| crystal | symmetry | functional | remark | result |
|---|---|---|---|---|
| Fe4ZrSc | F-43m | DFT-r2SCAN | - | largest atomic magnetic moment 2.51 Bohr magnetons; μ_0M 0.92 T; unsigned degree of spin polarisation at E_F 19 %; ferromagnetic stabilization energy relative to the lowest competing magnetic order 118 meV per magnetic atom |
| GaMg2CuS4 | Pc | r2SCAN+rVV10 | - | mean atomic volume 20.4 Å^3/atom |
| TmBa2O3F | I4mm | DFT-r2SCAN | 4f levels left out | calculated bandgap energy 4.04 eV |
| Zn3Au2Na | P6/mmm | DFT-r2SCAN | - | bulk modulus 74 GPa |
| KWP2O8 | C2/m | DFT-r2SCAN | - | enthalpy of formation -2.33 eV per atom |
| IrMn7LiGe3 | Imm2 | DFT-r2SCAN | - | enthalpy of formation -0.21 eV per atom |
| 1T-ZrSe2 | P-3m1 | optB86b-vdW | - | enthalpy of formation -1.37 eV per atom |
| CrGaB | Cmcm | DFT-PBE | - | bulk modulus 181 GPa |